Crystal, Symmetry, System, Theory, Remark, Result
Lu4AsSb2Bi, P2/m, -, DFT (PBEsol), -, "calculated density 9.742 g/cm³; average distance from each atom to its closest neighbor 2.929 Å; lattice parameter along the a axis 7.259 Å; lattice parameter b 4.189 Å; lattice constant c 7.291 Å; ∠(a, c) of the conventional cell 109.4 °"
KAlTe2, Cccm, -, r2SCAN meta-GGA, -, calculated density 3.688 g/cm³; average distance from each atom to its closest neighbor 2.875 Å; lattice parameter along the a axis 6.090 Å; lattice parameter b 14.43 Å; lattice constant c 6.584 Å; minimum distance from Al to any other atom 2.626 Å
MoHf2Si2, C2/m, -, DFT (PBEsol), -, "calculated density 10.12 g/cm³; average distance from each atom to its closest neighbor 2.511 Å; lattice parameter along the a axis 10.87 Å; lattice parameter b 3.577 Å; lattice constant c 9.802 Å; ∠(a, c) of the conventional cell 118.7 °"
Sn3Ag4Ba2P, P-4m2, -, r2SCAN meta-GGA, -, calculated density 7.046 g/cm³; average distance from each atom to its closest neighbor 2.941 Å; lattice parameter along the a axis 4.819 Å; lattice constant c 11.09 Å; average of the 4 shortest interatomic distances from the P site 2.750 Å
C4H9NO4Se, Pc, -, HSE06+D3, -, "calculated density 1.897 g/cm³; average distance from each atom to its closest neighbor 1.152 Å; lattice parameter along the a axis 7.195 Å; lattice parameter b 4.887 Å; lattice constant c 12.02 Å; ∠(a, c) of the conventional cell 117.5 °"
BaHfSe3, I4/mcm, -, r2SCAN meta-GGA, -, calculated density 6.592 g/cm³; average distance from each atom to its closest neighbor 2.769 Å; lattice parameter along the a axis 7.225 Å; lattice constant c 10.67 Å; average of the 6 shortest interatomic distances from the Hf site 2.639 Å
In7Te, Fm-3m, -1.5% axial strain in the [110] direction, r2SCAN meta-GGA, "doubtful: the k-mesh, or the interpolation on it, may be too coarse", calculated density 6.982 g/cm³; average distance from each atom to its closest neighbor 3.349 Å; shortest bond length from In to its first coordination sphere 3.349 Å; longest In–neighbour distance in the first coordination sphere 3.411 Å; ⟨ε_⊥⟩ 0.565 %
IrCr2, C2/m, -, DFT (PBEsol), -, "calculated density 13.47 g/cm³; average distance from each atom to its closest neighbor 2.433 Å; lattice parameter b 2.752 Å; ∠(a, c) of the conventional cell 108.1 °; average of the 13 shortest interatomic distances from the Cr site 2.618 Å"
Au4Rh4Zr, I4/mmm, -, r2SCAN meta-GGA, -, calculated density 14.88 g/cm³; average distance from each atom to its closest neighbor 2.784 Å; lattice parameter along the a axis 8.457 Å; lattice constant c 4.027 Å; average of the 12 shortest interatomic distances from the Rh site 2.817 Å
InFe5, P4/mmm, -, DFT (PBEsol), doubtful, calculated density 8.822 g/cm³; average distance from each atom to its closest neighbor 2.466 Å; lattice parameter along the a axis 2.893 Å
IrCu5, Amm2, -, DFT (PBEsol), -, calculated density 11.82 g/cm³; average distance from each atom to its closest neighbor 2.514 Å; lattice parameter along the a axis 4.220 Å; lattice parameter b 2.575 Å; lattice constant c 13.18 Å; average of the 12 shortest interatomic distances from the Cu site 2.563 Å
Al4ZrNb, F-43m, -, r2SCAN meta-GGA, -, calculated density 4.872 g/cm³; average distance from each atom to its closest neighbor 2.749 Å; lattice parameter along the a axis 7.357 Å; average of the 16 shortest interatomic distances from the Nb site 3.084 Å
Ni2Pd3Ba, P6/mmm, -, DFT (PBEsol), -, calculated density 9.315 g/cm³; average distance from each atom to its closest neighbor 2.638 Å; lattice parameter along the a axis 5.450 Å; lattice constant c 3.978 Å; average of the 8 shortest interatomic distances from the Pd site 2.630 Å
Sr2MgTe3, P-3m1, -, HSE06 hybrid DFT, -, calculated density 4.827 g/cm³; average distance from each atom to its closest neighbor 3.177 Å; lattice parameter along the a axis 4.546 Å; lattice constant c 11.19 Å; average of the 6 shortest interatomic distances from the Te site 3.225 Å
PdCoFe2, I4/mmm, -, DFT (PBEsol), -, calculated density 9.568 g/cm³; average distance from each atom to its closest neighbor 2.563 Å; lattice parameter along the a axis 3.660 Å; lattice constant c 7.180 Å; average of the 12 shortest interatomic distances from the Pd site 2.571 Å
NiLu2O4, Fmmm, -, HSE06 hybrid DFT, -, calculated density 9.697 g/cm³; average distance from each atom to its closest neighbor 2.001 Å; lattice parameter along the a axis 5.302 Å; lattice parameter b 5.302 Å; lattice constant c 11.52 Å; average of the 9 shortest interatomic distances from the Lu site 2.519 Å